Computed values

According to r2SCAN, tetragonal Ge2NbTa2 [P4/mbm] has a density of states within about 0.2 eV of the Fermi level of 0.513 states/eV per atom.
According to HISS, Zr5AlSn2 [C2/c] has a density of states within about 0.4 eV of the Fermi level of 0.681 states/eV per atom.
At the r2SCAN+D3(BJ)-ATM level, Zn_{Al} (site 2 of 2) in monoclinic AlIn2P3 [Pm] (1/4 substitution) shows a substitution energy of 1.56 eV.
According to PBEsol, Cu_{Ir} in tetragonal Fe7Ir [P4/mmm] (1/4 substitution) has a lattice constant a of 4.004 Å, a lattice constant c of 5.696 Å, a mean distance from the doped site to its 8 nearest neighbours of 2.456 Å and a change in volume per atom of -1.405 %.
At the PET-MAD-S 1.6 (machine-learned potential) level, half-Heusler RhSbTi shows a lowest optical phonon at the zone centre (negative if imaginary) of 207.6 cm⁻¹.
According to HSE06, neutral V_{Ti} (next to 6 Ge, 3 Ni and 1 Pt) in trigonal Ge3NiPt2Ti3 [P3m1] (36-site supercell) has a calculated widest gap near the Fermi level of 0.806 eV and a calculated gap between filled and empty levels of 0.000 eV.
According to r2SCAN, neutral Si_{Al} (8-fold site) in tetragonal Al4Fe5Si [P4/mmm] (supercell size: 40 atoms, reference: pure elements) (remark: doubtful: it includes the strain energy of another functional's geometry) has a formation energy of -0.58 eV.
According to HSEsol, In_{Sc} (site 2 of 2) in tetragonal GaN5Sc4 [I4/mmm] (1/20 substitution) has a calculated widest gap near the Fermi level of 1.326 eV and a calculated gap between filled and empty levels of 1.326 eV.
At the PBEsol+DMFT level, tetragonal FeHfMg2Rh4 [P4/mmm] shows a largest lasting moment of a d shell in the paramagnet of 2.976 μB and a largest instantaneous moment of a d shell of 3.101 μB.
According to PBEsol, Ti_{Sc} in orthorhombic GeRhSc [Pnma] (1/8 substitution) has a substitution energy of 0.76 eV.
At the PBEsol+D3 level, neutral V_{Ga} (site 6 of 8) in a sheet of Ga4SSeTe2 (32-site supercell) (remark: doubtful) shows a work function of 5.06 eV.
At the HSE06 level, Po substituting for S in a sheet of Re2SSeTe2 (1 in 6) (remark: doubtful: the cell isn't fully relaxed) shows a substitution energy of 1.28 eV.